Computed values

- Mg1 Pb5 Te7 Zn1 (space group R3m, no. 160), with the lattice vectors of MgCd5ZnTe7: PBEsol+D3 calculated lowest direct band-gap energy E_dir 0.733 eV
- Al4 Pd1 Si1 (space group R-3m, no. 166): GGA-PBEsol average volume per atom 17.4 Å³ per atom
- Bi1 La1 Rb2 S4 (space group P2/m, no. 10): r²SCAN effective mass of electrons 0.43 m_e
- TiAl3-type TaNi3, (001) in-plane biaxial strain of -2.4%: GGA-PBEsol lowest zone-centre optic mode frequency (negative when imaginary) 158.8 cm^-1